{"formula": "NH2-functionalized α-cristobalite SiO2(101) (4.9 groups nm⁻²)", "case": "reaction N-H* + RuO4 → N-RuO3(OH)*, supercell area 1.63 nm², p_gas = 10 Pa", "xc": "transition-state theory on rev-vdW-DF2//r²SCAN+rVV10", "remark": "this method missed its lab check on sticking probabilities; the slab has a lower form; the surface is metastable, as it has a lower form", "Arrhenius parameter Ea for the rate constant from the adsorbed state at 250 °C [eV]": 1.22, "common logarithm of the forward reaction rate coefficient (per second, from the adsorbed state) at 250 °C": 0.6, "log10 of the backward rate constant (s⁻¹) at 250 °C": 9.2, "log10 of the forward turnover frequency in s⁻¹ at 250 °C, neglecting the reverse reaction": -8.6}
{"formula": "B at the (11-22)[1-100] symmetric tilt boundary in hexagonal close-packed Ru", "case": "1.06 solutes per nm² of boundary", "xc": "DFT-r2SCAN", "remark": "this method missed its lab check", "solute segregation energy from its most stable site in bulk Ru to the most favourable segregation site (negative for exothermic segregation) [eV]": -1.52}
{"formula": "bare Mo(110)", "case": "MoO2Cl2 adsorbed on a full inhibitor layer of 1,3-dimethylimidazol-2-ylidene (bound by IMe → C5H7N2* + ½ H2; 2.6 per nm²), less one molecule per cell,, 1.54 nm² cell", "xc": "optB88-vdW//r²SCAN+rVV10", "remark": "not checked against measurements; its electronic state is in doubt", "adsorption energy for molecular (undissociated) adsorption, negative if favourable [eV]": -4.77}
{"formula": "clean Cu(111)", "case": "reaction Hf(NEtMe)4 → C12H31HfN4* + H* (by C-H scission; Hf(NEtMe)4 = tetrakis(ethylmethylamido)hafnium) at a full inhibitor layer of ethanol (bound by EtOH → C2H5O* + ½ H2; 4.7 per nm²), cell footprint 1.48 nm²", "xc": "r²SCAN+rVV10", "remark": "an unconfirmed saddle; the inhibitors move aside, over an unknown barrier", "interatomic distance between the reacting carbon and hydrogen atoms at the transition state [Å]": 1.74, "interatomic distance between the reacting hydrogen and copper atoms at the transition state [Å]": 1.59, "interatomic distance between the reacting carbon and copper atoms at the transition state [Å]": 2.14}